formula & space group & case & method & remark & C$_{Q}$(⁶⁹Ga) [MHz] & quadrupolar asymmetry parameter η$_{Q}$ & Voronoi atomic spin population ρ [electrons] & s contribution to the site's PAW-sphere spin magnetisation [electrons] & integrated p spin density inside the atomic PAW sphere [electrons] & N$_{d}$↑ − N$_{d}$↓ in the atom's PAW sphere [electrons] \\
\hline
wurtzite GaN & P6$_{3}$mc & interstitial O (O$_{\mathrm{i}}$), charge -1, spin 1/2, about Cs symmetry, nucleus: Ga with 1 O at 1.80 Å and 3 N at 1.93 to 1.94 Å, 3.13 Å from the atom with the most spin & hybrid DFT (HSE06) & this charge is never the stable one & 39.2 & 0.46 & -0.005 & -0.002 & -0.004 & 0.001 \\